DFT results

GaAl7N8 in Cm, Bi on Al's site, an ordered alloy, on the 4b site with 4 N neighbours at a mean 1.89 Å by DFT-r2SCAN => local moment on the Bi atom (charge -1, in its PAW sphere) 0.34 μB